crystal; case; method; remark; quadrupole coupling C_Q of ²H [MHz]; field-gradient asymmetry η
amorphous indium gallium zinc oxide with an atomic ratio of In:Ga:Zn = 3:1:1; "H atom (of a hydroxyl; nearest O at 0.978 and 2.06 Å; its O has Zn at 1.97 Å (which has 4 O), Ga at 2.07 Å (5 O), Ga at 2.11 Å (5 O)) at an O vacancy holding two H (charge +2; as one H on metal and a hydroxyl; the missing O was bonded to 1 In and 3 Zn; nearest metals In at 2.0 Å, Zn at 2.1 Å, Zn at 2.3 Å, Zn at 2.8 Å and Zn at 3.1 Å)"; HSE06 on r2SCAN geometries; "such values missed their lab check, which had only other elements; a learned potential made the glass"; 0.262; 0.02